Calculated properties

KRb₂Pb₂Cl₈ (P1̄, No. 2) by MACE-MPA-0 (machine-learned potential) (remark: doubtful) => mean atomic volume 48.6 Å^3/atom
CsRbTlSb (100) surface (Imm2, No. 44), thickness t = 9.2 Å by HISS => computed bandgap energy 0.86 eV
BaBi₃ (311) surface (Pm3̄m, No. 221), thickness t = 4.6 Å by HSE => computed bandgap energy 0.00 eV
Hf2Ta2Se2Te5S (Cm) by r²SCAN (remark: doubtful: the cells may differ in a second way, such as a distortion that only some of them made, so their differences needn't come from the stated change) => electronic DOS in a window of about ±0.4 eV centered on the Fermi energy 0.323 states/eV per atom
RbBaBr₃ (Pmmn, No. 59) by HSE12s (remark: doubtful) => direction-averaged hole mass mh (harmonic mean) 2.940 m₀
Ba₃Pd₂Zn₄ (001) surface (C2/m, No. 12), thickness t = 8.8 Å by MVS (remark: doubtful) => electronic DOS in a window of about ±0.2 eV centered on the Fermi energy 0.684 states/eV per atom
FeIr₅In₄ (101) surface (P4/mmm, No. 123), thickness t = 11.9 Å by GGA-PBEsol => magnetization M 0.34 Bohr magnetons per atom
MgAg2Cu (I4/mmm), (100) surface, 6.0 Å film by GGA-PBEsol => electronic DOS in a window of about ±0.2 eV centered on the Fermi energy 0.336 states/eV per atom
Ir2Co2NiAl5 (P2/m) by optB86b-vdW => computed bandgap energy 0.00 eV
RbCaCl3 (P4/mbm), (100) surface, 7.4 Å film by PET-MAD-S 1.6 (machine-learned potential) => surface energy 0.28 J/m^2
PdTeSe (P21/m), (010) surface, 9.8 Å film by HSE (remark: doubtful: it includes the strain energy of another functional's geometry) => surface energy 0.57 J/m^2
Cr₂Pd₆Ni (001) surface (Fmmm, No. 69), thickness t = 11.6 Å by GGA-PBEsol (remark: not the ground state) => electronic DOS in a window of about ±0.2 eV centered on the Fermi energy 1.346 states/eV per atom, spin polarization near the Fermi level 68.90 %, largest local spin magnetic moment μ_spin 2.932 μB
β-KP2SbSe6 (P21), Ba substituting for K, 1 in 4 by r2SCAN+rVV10 => total magnetic moment per cell 1 μB, largest local spin magnetic moment μ_spin 0.324 μB
MgZnPb6S8 (P-1) by PET-OMAD-S (machine-learned potential) => Debye temperature from elastic constants 206.3 K
1T-platinum diselenide (P3̄m1, No. 164) by rMS-RPBEl => electronic DOS in a window of about ±0.4 eV centered on the Fermi energy 0.227 states/eV per atom
Mg₄AgCu (100) surface (I422, No. 97), thickness t = 9.7 Å by r²SCAN => nearest-neighbor distance averaged over all atoms 2.700 Å, film thickness measured between the outermost atomic centers 8.316 Å, smallest interatomic separation 2.664 Å
Pd₂NiZn (P4/mmm, No. 123), Cd atom occupying a Zn lattice site, 1 out of 8 by MACE-MPA-0 (machine-learned potential) => substitution energy 0.74 eV
CaPd₄Ge₂ (P4₂/mnm, No. 136) by r²SCAN => mean atomic volume 17.2 Å^3/atom
yttrium disilicide, film with its surfaces parallel to the (101̄1) planes, film thickness ~8 Å by N12 => workfunction 3.83 eV
H₂P₂ZrO₆, N atom occupying an O lattice site in a sheet, 1 out of 18 by GGA-PBEsol => total magnetic moment per cell 1 μB, largest local spin magnetic moment μ_spin 0.498 μB
MgYCu4 (F-43m) by HSE => electronic DOS in a window of about ±0.4 eV centered on the Fermi energy 0.335 states/eV per atom
Ga₆N₂P₃As (P3m1, No. 156), neutral vacant Ga site (next to 3 N and 1 P), cell size N_atoms = 48 by PBEsol+D3(BJ) (remark: doubtful: the moment doesn't fit the electron count, so bands are partly filled on this k-mesh) => total magnetic moment per cell 1.997 μB, largest local spin magnetic moment μ_spin 0.222 μB
Ta3NbV2C6 (P3m1), W substituting for V (site 2 of 2), 1 in 8 by MACE-MPA-0 (machine-learned potential) => substitution energy 0.80 eV
Fe₇Al₂ (P3̄m1, No. 164), neutral vacant Al site, cell size N_atoms = 36 by GGA-PBEsol => average outward relaxation of the first-neighbor shell around the defect -0.070 Å, maximum host-atom displacement 0.384 Å
CaLa₂Zn₃ (P4/mmm, No. 123), Cd atom occupying a Zn lattice site (next to 4 Ca and 4 La), 1 out of 12 by r2SCAN+SOC => electronic DOS in a window of about ±0.4 eV centered on the Fermi energy 0.758 states/eV per atom
Sn₅Ge₇ (P3, No. 143) by r²SCAN => lattice parameter a 7.388 Å, unit-cell edge length c 7.048 Å
FeGeOSe (Pca2₁, No. 29), 2D sheet, 1L by BEEF-vdW (remark: not the ground state) => largest local spin magnetic moment μ_spin 3.457 μB
rhombohedral germanium monotelluride, In atom occupying a Ge lattice site, 1 out of 27 by r2SCAN+SOC (remark: doubtful: it includes the strain energy of another functional's geometry) => substitution energy -0.55 eV
Cu₂ZnGeTe₄ (I4̄2m, No. 121), Ir atom occupying a Zn lattice site, 1 out of 5 by GGA-PBEsol (remark: doubtful) => substitution energy 1.74 eV
AgNCO (P21/m), Cd substituting for Ag, 1 in 8 by LDA (remark: doubtful: it includes the strain energy of another functional's geometry) => substitution energy 0.22 eV
ordered SrSe₀.₂₅Te₀.₇₅ (Cmmm, No. 65) by PET-OMAD-S (machine-learned potential) => Debye temperature from elastic constants 217.0 K
Sc₃AlO (Pm3̄m, No. 221), Ge atom occupying an Al lattice site, 1 out of 8 by HSE => substitution energy -0.09 eV